Computed values

When an O atom (bonded to 1 In, 1 Ga and 2 Zn at 1.83 to 2.17 Å) in In-Ga-Zn oxide (amorphous, 4:1:1 metal atomic ratio) (defect-free, quenched sample 2) is calculated with r2SCAN (remark: such values missed their lab check; a learned potential made the glass), the ¹⁷O quadrupole coupling C_Q (eQV_zz/h) is -2.48 MHz and the quadrupolar asymmetry parameter ηQ is 0.22.

We ran DD-PBE0 on HSE06 geometries on the Ga_Si defect in α-quartz silica (charge +1, spin 1, about C1 symmetry, nucleus: O with 2 Si at 1.59 to 1.64 Å, 2.56 Å from the atom with the most spin) (remark: HSE06, which gave the structure, may spread the hole too far) and found that its ¹⁷O isotropic hyperfine coupling constant is -1.02 MHz, its ¹⁷O anisotropic hfi parameter (A∥ − a)/2 is -3.06 MHz, its oxygen-17 quadrupole coupling constant (QCC) is -5.29 MHz and its integrated spin magnetization in the atom's Voronoi volume is 0.029 electrons.

When a substrate-free HfO2 film with a thickness of 4 cation layers, cut parallel to the (001) plane of the polar Pca21 crystal (polar axis c, in-plane lattice relaxed, with areas as cut, bare, faces named by its polarization as cut) is calculated with HSE06 on r²SCAN+rVV10 geometries (remark: not checked against measurements; the film left that phase as it relaxed, and what it became depends on the search), the surface excess energy per unit area relative to the parent crystal, averaged over both sides is 1.017 J/m², the E − E(bulk monoclinic P21/c) is 488.1 meV per cation and the vacuum level offset ΔE_vac (positive polar face minus negative polar face) is 0.00 eV.

When an O atom (bonded to 1 In, 1 Ga and 1 Zn at 1.87 to 2.10 Å) in In-Ga-Zn oxide (amorphous, 1:1:4 metal atomic ratio) (defect-free, quenched sample 1) is calculated with HSE06 on r²SCAN geometries (remark: such values missed their lab check; a learned potential made the glass), the ¹⁷O quadrupole coupling C_Q (eQV_zz/h) is 5.60 MHz.

When Ba3Sn5 (space group Cmcm) (r2SCAN structure, axes b < a < c) is calculated with LAK, the Fermi velocity averaged over the Fermi surface is 3.72 ×10⁵ m/s.

We ran r²SCAN+rVV10 on MoO2Cl2 adsorbed on TiN(111), with a full layer of O in the places of the next N (coverage 1.08 per nm², intact) (remark: an idealized termination; a bond of the surface opens) and found that its E_def,surf is 1.61 eV, its adsorbate deformation energy is 0.95 eV, its interaction energy of the deformed adsorbate and surface is -3.77 eV, its nonlocal dispersion contribution to the adsorption energy is -0.22 eV, its ΔE_ZPE on adsorption is 0.00 eV and its ω_max of the adsorbate (harmonic) is 1033 cm-1.

When F atom transfer from adsorbed SiFCH3 to the Si-terminated TaSi2(10-12) surface, leaving SiCH3* is calculated with r²SCAN+rVV10//rev-vdW-DF2 (remark: the same calculation in rev-vdW-DF2 missed its lab check; the surface itself rearranges), the activation energy from the adsorbed reactant is 0.30 eV.

We ran ωB97M(2)//PBE0-D3(BJ) on the gas-phase reaction TiCl3(Me-amd) → TiCl3 + Me-amd (Me-amd: N,N'-dimethylacetamidinato) (remark: not checked against measurements) and found that its bond dissociation enthalpy at 298 K is 357.2 kJ/mol.

We ran B3LYP-D4/C-PCM on the transition state in the aqueous oxidation of the Ge-H bond of GeH(GeH3)2-H (a cluster model of germanium) by HO2⁻ (6 further explicit waters, etchant at 1 mol/L, one-step oxidation; at this point: Ge-O forms, H-O forms, Ge-H breaks and O-O breaks) and found that its Ge–H_LG distance (LG: leaving group) is 1.657 Å, its magnitude of the imaginary vibrational frequency is 761 cm-1, its Ge···O distance for the bond being formed is 2.882 Å and its angle between the forming bond and the leaving-group bond is 10 deg.

We ran r²SCAN+rVV10 on CH4 adsorbed on bare CoSi2(111), ending in a Si-Co-Si trilayer (coverage 0.91 per nm², intact) and found that its shortest nonbonded C···Si distance between adsorbate C and surface Si is 3.84 Å and its largest C-H bond length change upon adsorption is 0.002 Å.

When a Si dangling bond (backed by three N) with added H near the interface of SiO2 on Si3N4 (6.8 Å into the amorphous Si3N4 from interface 1) is calculated with HISS (remark: one site in one model; a lower structure may be missing; not checked against measurements), the dissociation energy for release of a free H atom, EF = E_VBM of a-Si3N4 is -0.29 eV, the Eb(H) at EF = midgap of a-Si3N4 (vs. free H atom, Eb > 0 means bound) is 2.35 eV and the detachment energy of hydrogen as a free atom when the Fermi level lies at the conduction band edge of amorphous Si3N4 is 2.55 eV.

We ran optB88-vdW//rev-vdW-DF2 on CH3C(O)2CHC(CH)O* + O* → CH3C(O)2CHC(C)O* + OH* on Mo(110) (remark: not checked against measurements) and found that its ΔE of reaction with adsorbates at infinite separation is 0.82 eV.

When the dissociation of an isolated SnCl2Br2 molecule into SnClBr2 and Cl⁻ upon capture of a free electron is calculated with B2GP-PLYP-D3(BJ)//ωB97X-D3(BJ) (remark: not checked against measurements), the minimum energy thermochemically required for the reaction at 0 K is -0.08 eV.

We ran RPBE on hcp Ti (10-11)[1-210] symmetric tilt grain boundary (remark: not checked against measurements) and found that its work of separation is 3.41 J/m².

We ran transition-state theory on HSE06-D3(BJ)//r²SCAN+rVV10 with a CCSD(T) cluster correction on the etch step (*Si)2SiCl2 + HCl(g) → (*Si)SiCl3 + *SiH (HCl breaking the Si-Si back bond; once the site has reacted with 1 Cl2) on mono-Cl-terminated Si(100)-(2×1) (one Cl bonded to each dimer atom) (1.18 nm² cell) (remark: r2SCAN+rVV10 missed its lab check on barriers; includes the strain of a crowded layer) and found that its log10 of the reaction rate per free site (s⁻¹) from the gas at 1 Torr and 25 °C is -26.7, its log10 of the reaction rate per free site (s⁻¹) from the gas at 1 Torr and 250 °C is -14.2, its log10 of the reaction rate per free site (s⁻¹) from the gas at 1 Torr and 600 °C is -7.4, its log10 of the first-order rate constant in s⁻¹ for reaction of the adsorbed reactant at 25 °C is -20.4 and its log10 of the first-order rate constant in s⁻¹ for reaction of the adsorbed reactant at 250 °C is -7.0.

When the gas-phase dissociative electron attachment e⁻ + MoF5Cl → MoF5⁻ + Cl is calculated with PBE0-D3(BJ)//ωB97X-D3(BJ) (remark: not checked against measurements), the minimum energy thermochemically required for the reaction at 0 K is -1.14 eV.

We ran HSE06 on an N(Ga)2(Al) dangling-bond defect near the interfaces of Si3N4 with the polar faces of Al0.25Ga0.75N (1.0 Å into the Al0.25Ga0.75N from interface 2, the N face, (000-1), of Al0.25Ga0.75N against Si3N4, total charge +1, reaction: N-H + H on an anion → bare N + H2) (remark: one path at one site in one model; the bonds that change differ from those named; the end was held apart, and is no minimum; the H2 is bound to the site; the path dips below its start; a lower spin state wasn't relaxed; not checked against measurements) and found that its energy of the final state relative to the initial state is 4.68 eV.

We ran CCSD(T)//ωB97X-D3(BJ) on the gas-phase dissociative electron attachment e⁻ + ScH(OMe)2 → Sc(OMe)2 + H⁻ (remark: not checked against measurements) and found that its minimum energy thermochemically required for the reaction at 0 K is 2.38 eV.

We ran LDA on a parallel bilayer of ZrS2 on GaSe in AbbA AbC stacking (sites lettered from the bottom, anions in capitals, strained to a common lattice) (remark: not checked against measurements) and found that its ΔE_stack (reference: AbbA BcA) is 61.84 meV per unit cell, its vertical separation between the closest atomic planes of neighboring layers is 3.517 Å and its potential step (top vacuum minus bottom vacuum) is -261.1 mV.

When gaseous Hf(MeCp)(NMe2) (name: (dimethylamido)(methylcyclopentadienyl)hafnium) is calculated with ωB97X-D3(BJ) (remark: a ground state's spin is unsure), the minimum Hf–C distance between central atom and ligand is 2.523 Å, the longest Hf–C distance from the central atom to a ligand is 2.557 Å, the r(Hf-N) is 2.041 Å and the MeCp-Hf-N angle is 180 degrees.

We ran rev-vdW-DF2 on a 5-layer stack of BN in Ab Bc Ab Bc Ab stacking (sites lettered from the bottom, anions in capitals) (remark: not checked against measurements) and found that its van der Waals gap between the facing atomic planes of layers 1 and 2 from the bottom is 3.272 Å, its van der Waals gap between the facing atomic planes of layers 2 and 3 from the bottom is 3.259 Å, its van der Waals gap between the facing atomic planes of layers 3 and 4 from the bottom is 3.259 Å and its van der Waals gap between the facing atomic planes of layers 4 and 5 from the bottom is 3.272 Å.

We ran r²SCAN+rVV10//rev-vdW-DF2 on the surface reaction AlI* + H* = Al* + HI* on the Al/Ir-terminated (110) facet of IrAl (remark: the same calculation in rev-vdW-DF2 missed its lab check; probably too high; only an estimate, as no saddle converged) and found that its E_act vs. separately adsorbed reactants is 2.78 eV.

We ran scalar-relativistic ωB97M-V on a pair of neutral Ne and Zr atoms in vacuum (lowest electronic state found, classical scattering by the repulsive part of the potential, by centre-of-mass energy) (remark: not checked against measurements) and found that its MTCS at 100 eV is 3.09 Å², its MTCS at 300 eV is 1.77 Å², its MTCS at 1000 eV is 0.896 Å² and its MTCS at 3000 eV is 0.407 Å².

When dissociative electron attachment to gas-phase CF3CF2CHF2 forming CHF2⁻ and C2F5 (parent molecule: 1,1,1,2,2,3,3-heptafluoropropane) is calculated with B2GP-PLYP-D3(BJ)//ωB97X-D3(BJ) (remark: not checked against measurements), the minimum energy thermochemically required for the reaction at 0 K is 3.17 eV.

We ran RPBE on rev-vdW-DF2 geometries on one K atom on a free-standing 1H-NbS2 monolayer with a top-bottom S vacancy pair at the closest possible separation (remark: not checked against measurements) and found that its penetration barrier through the sheet from the landing site is 4.15 eV.

When an O atom (bonded to 1 In and 3 Zn at 1.94 to 2.10 Å) in In-Ga-Zn oxide (amorphous, 5:1:6 metal atomic ratio) (defect-free, quenched sample 1) is calculated with HSE06 on r²SCAN geometries (remark: such values missed their lab check; a learned potential made the glass), the ¹⁷O quadrupole coupling C_Q (eQV_zz/h) is 1.54 MHz.

When the dissociation of SiClOCH(CH2N(CH3)2)(CH3)* into dmap* and SiCl* on Ni/Si-terminated NiSi(111) (dmap: 1-dimethylamino-2-propoxide) is calculated with optB88-vdW//rev-vdW-DF2 (remark: not checked against measurements), the ΔE of reaction with adsorbates at infinite separation is -0.45 eV.

We ran LAK + a wind-force scattering model on the vacancy-mediated Ta self-diffusion jump in ditantalum silicide (space group #140) (3.23 Å jump with fractional vector 0, -0.33, 0.5) (remark: the same calculation in r2SCAN missed its lab check; its sign is often wrong in transition metals) and found that its electron-wind coefficient K = Z*_wind ρ for current along the jump (negative for a push along the electron flow) is -73 μΩ·cm.

When the gas-phase dissociative electron attachment e⁻ + RhH(CO) → Rh(CO) + H⁻ is calculated with r²SCAN-D4//ωB97X-D3(BJ) (remark: not checked against measurements), the minimum energy thermochemically required for the reaction at 0 K is 2.24 eV.

We ran ωB97X-D3(BJ) on the bimolecular gas-phase addition step CH3OH + MoO2F2 → MoO(CH3O)(OH)F2 and found that its entropy change from separated reactants to the transition state on the singlet potential energy surface at 298 K and 1 bar is -163.9 J/(mol K) and its ΔZPE‡ (singlet, relative to separated reactants) is -5.4 kJ/mol.

When Rh(hfac)(CO) adsorbed on Rh(111) (hfac: hexafluoroacetylacetonate) is calculated with r²SCAN+rVV10//rev-vdW-DF2 (remark: the same calculation in rev-vdW-DF2 missed its lab check; the slab's lower magnetic state isn't used), the formation energy (reference states: Rh(s), CH4(g), H2O(g), HF(g), H2(g)) is 10.59 eV.

We ran RPBE//rev-vdW-DF2 on SiClI3* → SiI3* + Cl* on the Si-terminated C54-TiSi2(111) surface (remark: not checked against measurements) and found that its ΔE of reaction with adsorbates at infinite separation is -0.71 eV.